Cu$_{4}$MnTe$_{4}$ (space group I-42m, #121) was studied in PET-OMat-S (machine-learned potential) (remark: without LO-TO splitting), where its top optical phonon equals 197 cm⁻¹. Within PET-OMat-S (machine-learned potential), Ta$_{3}$Nb$_{2}$VC$_{6}$ (space group C2/m, #12) (remark: without LO-TO splitting) is found to have a top optical phonon of 689 cm⁻¹. Ti$_{2}$Se$_{3}$ (space group R-3c, #167) was studied in MACE-MPA-0 (machine-learned potential) (remark: without LO-TO splitting), where its top optical phonon equals 201 cm⁻¹. Within rVV10, Sn$_{2}$Se$_{3}$ (space group P-3m1, #164) (remark: without LO-TO splitting) is found to have a top optical phonon of 187 cm⁻¹.